{"formula": "amorphous SiOₓ with x = 1.5 (modelled as Si44O66)", "case": "reaction Si-Si + NH3 → Si-NH2 + H-Si of one molecule with one Si-Si bond, at one 2.42 Å bond picked for a low transition state, with the attacked Si bonded to 2 O and 2 Si, and the leaving Si to 2 O and 2 Si at angles of 101°, 105° and 125° to the bond", "xc": "r²SCAN+rVV10", "remark": "this method missed its lab check on reaction energies; the glass is a bond-switching model", "reaction free energy (25 °C, 1 bar of each gas) [eV]": 0.14, "reaction free energy (400 °C, 1 bar of each gas) [eV]": 0.78, "reaction free energy (900 °C, 1 bar of each gas) [eV]": 1.57}